Calculations on orthorhombic LaNiCuZn₂ (Imm2) with DFT-r2SCAN yield a ħω_p of 4.95 eV, a root-mean-square Fermi velocity of 5.85 ×10⁵ m/s, a product of resistivity and mean free path of 12.3 ×10⁻¹⁶ Ω m², a smallest intraband plasma frequency of 3.46 eV, a largest principal value of ω_p of 5.59 eV and a ρ × λ (best axis) of 9.75 ×10⁻¹⁶ Ω m².
Calculations on tetragonal YMg₈Ag₄ (I4/mmm) with DFT-r2SCAN yield a ħω_p of 4.49 eV, a root-mean-square Fermi velocity of 5.79 ×10⁵ m/s, a product of resistivity and mean free path of 15.5 ×10⁻¹⁶ Ω m², a smallest intraband plasma frequency of 4.39 eV, a largest principal value of ω_p of 4.69 eV and a ρ × λ (best axis) of 14.3 ×10⁻¹⁶ Ω m².
Calculations on orthorhombic Sc₃FeC₄ (Immm) with DFT-r2SCAN yield a ħω_p of 2.13 eV, a root-mean-square Fermi velocity of 2.14 ×10⁵ m/s, a product of resistivity and mean free path of 28.8 ×10⁻¹⁶ Ω m², a smallest intraband plasma frequency of 1.53 eV, a largest principal value of ω_p of 2.61 eV and a ρ × λ (best axis) of 21.4 ×10⁻¹⁶ Ω m².
With DFT-r2SCAN, we obtain for cubic YMg₂Au (F4̄3m) a ħω_p of 3.42 eV, a root-mean-square Fermi velocity of 4.78 ×10⁵ m/s and a product of resistivity and mean free path of 22.0 ×10⁻¹⁶ Ω m².
With r²SCAN+rVV10, we obtain for rhombohedral InSnSb₂ (R3̄m) a ħω_p of 7.52 eV, a root-mean-square Fermi velocity of 10.5 ×10⁵ m/s and a product of resistivity and mean free path of 9.87 ×10⁻¹⁶ Ω m².
Calculations on rhombohedral Y₃O (R3̄c) with DFT-r2SCAN yield a ħω_p of 1.52 eV, a root-mean-square Fermi velocity of 1.54 ×10⁵ m/s, a product of resistivity and mean free path of 36.0 ×10⁻¹⁶ Ω m², a smallest intraband plasma frequency of 1.30 eV, a largest principal value of ω_p of 1.62 eV and a ρ × λ (best axis) of 34.0 ×10⁻¹⁶ Ω m².
With r²SCAN+rVV10, we obtain for beta-Sb₂Te₃ a ħω_p of 5.83 eV, a root-mean-square Fermi velocity of 13.3 ×10⁵ m/s, a product of resistivity and mean free path of 20.1 ×10⁻¹⁶ Ω m², a smallest intraband plasma frequency of 1.20 eV, a largest principal value of ω_p of 9.91 eV and a ρ × λ (best axis) of 7.04 ×10⁻¹⁶ Ω m².
With DFT-r2SCAN, we obtain for orthorhombic Fe₈GaGe₂ (Immm) a ħω_p of 4.39 eV, a root-mean-square Fermi velocity of 4.29 ×10⁵ m/s, a product of resistivity and mean free path of 13.4 ×10⁻¹⁶ Ω m², a smallest intraband plasma frequency of 4.10 eV, a largest principal value of ω_p of 4.65 eV and a ρ × λ (best axis) of 11.4 ×10⁻¹⁶ Ω m².
Calculations on cubic MgFe₄P₁₂ (Im3̄) with DFT-r2SCAN yield a ħω_p of 1.55 eV, a root-mean-square Fermi velocity of 1.88 ×10⁵ m/s, a product of resistivity and mean free path of 45.5 ×10⁻¹⁶ Ω m² and a spin polarization P of the electric current of -4 %.
Calculations on cubic Ti₆AuGa (Pm3̄) with DFT-r2SCAN yield a ħω_p of 2.18 eV, a root-mean-square Fermi velocity of 1.70 ×10⁵ m/s and a product of resistivity and mean free path of 19.0 ×10⁻¹⁶ Ω m².
Calculations on orthorhombic FePd₂ (Immm) with DFT-r2SCAN yield a ħω_p of 6.06 eV, a root-mean-square Fermi velocity of 6.54 ×10⁵ m/s, a product of resistivity and mean free path of 10.4 ×10⁻¹⁶ Ω m², a smallest intraband plasma frequency of 5.55 eV, a largest principal value of ω_p of 6.60 eV and a ρ × λ (best axis) of 8.62 ×10⁻¹⁶ Ω m².
Calculations on orthorhombic La₃Pt₄Ge₄ (Immm) with DFT-r2SCAN yield a ħω_p of 3.54 eV, a root-mean-square Fermi velocity of 4.25 ×10⁵ m/s, a product of resistivity and mean free path of 17.7 ×10⁻¹⁶ Ω m², a smallest intraband plasma frequency of 3.07 eV, a largest principal value of ω_p of 3.97 eV and a ρ × λ (best axis) of 13.7 ×10⁻¹⁶ Ω m².
Calculations on monoclinic Fe₂Rh₅Pt₅ (C2/m) with DFT-r2SCAN yield a ħω_p of 3.24 eV, a root-mean-square Fermi velocity of 2.56 ×10⁵ m/s, a product of resistivity and mean free path of 13.0 ×10⁻¹⁶ Ω m², a smallest intraband plasma frequency of 2.61 eV, a largest principal value of ω_p of 3.68 eV and a ρ × λ (best axis) of 10.2 ×10⁻¹⁶ Ω m².
Calculations on tetragonal Ti₅Fe₄Pt (P4/mmm) with DFT-r2SCAN yield a ħω_p of 4.59 eV, a root-mean-square Fermi velocity of 4.29 ×10⁵ m/s, a product of resistivity and mean free path of 11.3 ×10⁻¹⁶ Ω m², a smallest intraband plasma frequency of 3.89 eV, a largest principal value of ω_p of 4.90 eV and a ρ × λ (best axis) of 9.67 ×10⁻¹⁶ Ω m².
Calculations on orthorhombic Y₂ZrCu₄Si₄ (Immm) with DFT-r2SCAN yield a ħω_p of 3.13 eV, a root-mean-square Fermi velocity of 4.27 ×10⁵ m/s, a product of resistivity and mean free path of 24.8 ×10⁻¹⁶ Ω m², a smallest intraband plasma frequency of 2.80 eV, a largest principal value of ω_p of 3.41 eV and a ρ × λ (best axis) of 23.3 ×10⁻¹⁶ Ω m².
Calculations on monoclinic CuInTiTe₃ (P2₁/m) with r²SCAN+rVV10 yield a ħω_p of 0.67 eV, a root-mean-square Fermi velocity of 2.04 ×10⁵ m/s, a product of resistivity and mean free path of 258 ×10⁻¹⁶ Ω m², a smallest intraband plasma frequency of 0.36 eV, a largest principal value of ω_p of 0.92 eV and a ρ × λ (best axis) of 146 ×10⁻¹⁶ Ω m².
With DFT-r2SCAN, we obtain for LaNb6Sn6 (P6/mmm) a ħω_p of 2.25 eV, a root-mean-square Fermi velocity of 4.48 ×10⁵ m/s, a product of resistivity and mean free path of 45.0 ×10⁻¹⁶ Ω m², a smallest intraband plasma frequency of 1.39 eV, a largest principal value of ω_p of 2.58 eV and a ρ × λ (best axis) of 34.8 ×10⁻¹⁶ Ω m².
Calculations on PdAg14Au (Amm2) with DFT-r2SCAN yield a ħω_p of 7.07 eV, a root-mean-square Fermi velocity of 11.1 ×10⁵ m/s, a product of resistivity and mean free path of 11.6 ×10⁻¹⁶ Ω m², a smallest intraband plasma frequency of 6.57 eV, a largest principal value of ω_p of 7.75 eV and a ρ × λ (best axis) of 10.3 ×10⁻¹⁶ Ω m².
Calculations on orthorhombic BaMgAg₂Zn (Imm2) with DFT-r2SCAN yield a ħω_p of 4.66 eV, a root-mean-square Fermi velocity of 7.14 ×10⁵ m/s, a product of resistivity and mean free path of 16.7 ×10⁻¹⁶ Ω m², a smallest intraband plasma frequency of 4.42 eV, a largest principal value of ω_p of 4.81 eV and a ρ × λ (best axis) of 15.2 ×10⁻¹⁶ Ω m².
With r²SCAN+rVV10, we obtain for triclinic C₂₀H₁₂N₄NiS₈ (P1̄) a ħω_p of 0.32 eV, a root-mean-square Fermi velocity of 0.68 ×10⁵ m/s, a product of resistivity and mean free path of 389 ×10⁻¹⁶ Ω m², a smallest intraband plasma frequency of 0.02 eV, a largest principal value of ω_p of 0.50 eV and a ρ × λ (best axis) of 184 ×10⁻¹⁶ Ω m².
Calculations on tetragonal LaNbMnGe₂ (I4̄m2) with DFT-r2SCAN yield a ħω_p of 2.13 eV, a root-mean-square Fermi velocity of 2.62 ×10⁵ m/s, a product of resistivity and mean free path of 31.1 ×10⁻¹⁶ Ω m², a smallest intraband plasma frequency of 2.02 eV, a largest principal value of ω_p of 2.18 eV and a ρ × λ (best axis) of 31.0 ×10⁻¹⁶ Ω m².
With DFT-r2SCAN, we obtain for tetragonal Nb₂CrMn (P4/mmm) a ħω_p of 5.89 eV, a root-mean-square Fermi velocity of 6.29 ×10⁵ m/s, a product of resistivity and mean free path of 9.43 ×10⁻¹⁶ Ω m², a smallest intraband plasma frequency of 5.86 eV, a largest principal value of ω_p of 5.95 eV and a ρ × λ (best axis) of 9.42 ×10⁻¹⁶ Ω m².
With DFT-r2SCAN, we obtain for tetragonal Ba₂CdAl₇ (P4̄m2) a ħω_p of 3.50 eV, a root-mean-square Fermi velocity of 6.87 ×10⁵ m/s, a product of resistivity and mean free path of 30.3 ×10⁻¹⁶ Ω m², a smallest intraband plasma frequency of 1.59 eV, a largest principal value of ω_p of 4.14 eV and a ρ × λ (best axis) of 22.4 ×10⁻¹⁶ Ω m².
Calculations on tetragonal La₂In₈Ga (P4/mmm) with DFT-r2SCAN yield a ħω_p of 4.80 eV, a root-mean-square Fermi velocity of 7.46 ×10⁵ m/s, a product of resistivity and mean free path of 17.5 ×10⁻¹⁶ Ω m², a smallest intraband plasma frequency of 4.58 eV, a largest principal value of ω_p of 4.91 eV and a ρ × λ (best axis) of 17.3 ×10⁻¹⁶ Ω m².